{"formula": "CuAlI₂Cl₂", "sg": "C2, No. 5", "xc": "r2SCAN with spin–orbit coupling", "hole-band spin splitting [meV]": 4, "valence-band linear Rashba/Dresselhaus spin-splitting coefficient [eV Å]": 0.10, "conduction-band spin splitting [meV]": 0.00, "linear spin-splitting coefficient of the conduction band [eV Å]": 0.09}
{"formula": "TlAgSeO₄", "sg": "I-4, No. 82", "xc": "r2SCAN with spin–orbit coupling", "hole-band spin splitting [meV]": 56, "conduction-band spin splitting [meV]": 69}
{"formula": "C₁₀H₁₂N₂O₅", "sg": "P2₁, No. 4", "xc": "r2SCAN with spin–orbit coupling", "hole-band spin splitting [meV]": 0.00, "conduction-band spin splitting [meV]": 0.00}
{"formula": "C₅H₆OS₂", "sg": "Pna2₁, No. 33", "xc": "r2SCAN with spin–orbit coupling", "hole-band spin splitting [meV]": 0.00, "conduction-band spin splitting [meV]": 0.00}
{"formula": "YAgCdCl₆", "sg": "P-31c, No. 163", "xc": "r2SCAN with spin–orbit coupling", "hole-band spin splitting [meV]": 0.00, "valence-band linear Rashba/Dresselhaus spin-splitting coefficient [eV Å]": 0.00, "conduction-band spin splitting [meV]": 0.00, "linear spin-splitting coefficient of the conduction band [eV Å]": 0.00}
{"formula": "KMg₄As₃", "sg": "R-3m, No. 166", "xc": "r2SCAN with spin–orbit coupling", "hole-band spin splitting [meV]": 0.00, "valence-band linear Rashba/Dresselhaus spin-splitting coefficient [eV Å]": 0.00, "conduction-band spin splitting [meV]": 0.00, "linear spin-splitting coefficient of the conduction band [eV Å]": 0.00}
{"formula": "Ba5WN5", "sg": "C2/m", "xc": "r2SCAN with spin–orbit coupling", "hole-band spin splitting [meV]": 0.00, "valence-band linear Rashba/Dresselhaus spin-splitting coefficient [eV Å]": 0.00, "conduction-band spin splitting [meV]": 0.00, "linear spin-splitting coefficient of the conduction band [eV Å]": 0.00}
{"formula": "Zn₂InSbO₆", "sg": "C2/c, No. 15", "xc": "r2SCAN with spin–orbit coupling", "hole-band spin splitting [meV]": 0.00, "valence-band linear Rashba/Dresselhaus spin-splitting coefficient [eV Å]": 0.00, "conduction-band spin splitting [meV]": 0.00, "linear spin-splitting coefficient of the conduction band [eV Å]": 0.00}
{"formula": "Cu2Ti3P6TeO24", "sg": "R3", "xc": "r2SCAN with spin–orbit coupling", "hole-band spin splitting [meV]": 4, "valence-band linear Rashba/Dresselhaus spin-splitting coefficient [eV Å]": 0.06, "conduction-band spin splitting [meV]": 5}
{"formula": "Ba₂ZnS₃", "sg": "Pnma, No. 62", "xc": "r2SCAN with spin–orbit coupling", "hole-band spin splitting [meV]": 0.00, "valence-band linear Rashba/Dresselhaus spin-splitting coefficient [eV Å]": 0.00, "conduction-band spin splitting [meV]": 0.00, "linear spin-splitting coefficient of the conduction band [eV Å]": 0.00}
{"formula": "NaLi₃Si₆", "sg": "Pnma, No. 62", "xc": "r2SCAN with spin–orbit coupling", "hole-band spin splitting [meV]": 0.00, "valence-band linear Rashba/Dresselhaus spin-splitting coefficient [eV Å]": 0.00, "conduction-band spin splitting [meV]": 0.00, "linear spin-splitting coefficient of the conduction band [eV Å]": 0.00}
{"formula": "C₂H₄ONF", "sg": "P-1, No. 2", "xc": "r2SCAN with spin–orbit coupling", "hole-band spin splitting [meV]": 0.00, "valence-band linear Rashba/Dresselhaus spin-splitting coefficient [eV Å]": 0.00, "conduction-band spin splitting [meV]": 0.00, "linear spin-splitting coefficient of the conduction band [eV Å]": 0.00}
{"formula": "LaNb₇O₁₉", "sg": "P321, No. 150", "xc": "r2SCAN with spin–orbit coupling", "hole-band spin splitting [meV]": 0.00, "conduction-band spin splitting [meV]": 3, "linear spin-splitting coefficient of the conduction band [eV Å]": 0.09}
{"formula": "moganite (silicon dioxide)", "sg": "C2/c, No. 15", "xc": "r2SCAN with spin–orbit coupling", "hole-band spin splitting [meV]": 0.00, "valence-band linear Rashba/Dresselhaus spin-splitting coefficient [eV Å]": 0.00, "conduction-band spin splitting [meV]": 0.00, "linear spin-splitting coefficient of the conduction band [eV Å]": 0.00}
{"formula": "wurtzite cadmium(II) oxide", "xc": "r2SCAN with spin–orbit coupling", "hole-band spin splitting [meV]": 0.00, "valence-band linear Rashba/Dresselhaus spin-splitting coefficient [eV Å]": 0.23, "conduction-band spin splitting [meV]": 0.00, "linear spin-splitting coefficient of the conduction band [eV Å]": 0.18}
{"formula": "Ba₆RhP₂Br₃", "sg": "C2/m, No. 12", "xc": "r2SCAN with spin–orbit coupling", "hole-band spin splitting [meV]": 0.00, "valence-band linear Rashba/Dresselhaus spin-splitting coefficient [eV Å]": 0.00, "conduction-band spin splitting [meV]": 0.00, "linear spin-splitting coefficient of the conduction band [eV Å]": 0.00}
{"formula": "K2Li2SeS", "sg": "P4mm", "xc": "r2SCAN with spin–orbit coupling", "hole-band spin splitting [meV]": 0.00, "conduction-band spin splitting [meV]": 0.00}
{"formula": "TlLuGeS₃", "sg": "P2₁/m, No. 11", "xc": "r2SCAN with spin–orbit coupling", "hole-band spin splitting [meV]": 0.00, "valence-band linear Rashba/Dresselhaus spin-splitting coefficient [eV Å]": 0.00, "conduction-band spin splitting [meV]": 0.00, "linear spin-splitting coefficient of the conduction band [eV Å]": 0.00}
{"formula": "Cs₃Ag₃As₂", "sg": "R-3m, No. 166", "xc": "r2SCAN with spin–orbit coupling", "hole-band spin splitting [meV]": 0.00, "valence-band linear Rashba/Dresselhaus spin-splitting coefficient [eV Å]": 0.00, "conduction-band spin splitting [meV]": 0.00, "linear spin-splitting coefficient of the conduction band [eV Å]": 0.00}
{"formula": "CsRb₂Al₃F₁₂", "sg": "R-3m, No. 166", "xc": "r2SCAN with spin–orbit coupling", "hole-band spin splitting [meV]": 0.00, "valence-band linear Rashba/Dresselhaus spin-splitting coefficient [eV Å]": 0.00, "conduction-band spin splitting [meV]": 0.00, "linear spin-splitting coefficient of the conduction band [eV Å]": 0.00}
{"formula": "scheelite-type NaLaMo₂O₈", "sg": "I-4, No. 82", "xc": "r2SCAN with spin–orbit coupling", "hole-band spin splitting [meV]": 0.00, "conduction-band spin splitting [meV]": 0.00}
{"formula": "Na3Sn2TaSe6", "sg": "C2/m", "xc": "r2SCAN with spin–orbit coupling", "hole-band spin splitting [meV]": 0.00, "valence-band linear Rashba/Dresselhaus spin-splitting coefficient [eV Å]": 0.00, "conduction-band spin splitting [meV]": 0.00, "linear spin-splitting coefficient of the conduction band [eV Å]": 0.00}
{"formula": "FrGeAt₃", "sg": "R3m, No. 160", "xc": "r2SCAN with spin–orbit coupling", "hole-band spin splitting [meV]": 21, "valence-band linear Rashba/Dresselhaus spin-splitting coefficient [eV Å]": 0.59, "conduction-band spin splitting [meV]": 64}
{"formula": "sabinaite (Na₄Zr₂TiO₄(CO₃)₄)", "xc": "r2SCAN with spin–orbit coupling", "hole-band spin splitting [meV]": 0.00, "valence-band linear Rashba/Dresselhaus spin-splitting coefficient [eV Å]": 0.00, "conduction-band spin splitting [meV]": 0.00, "linear spin-splitting coefficient of the conduction band [eV Å]": 0.00}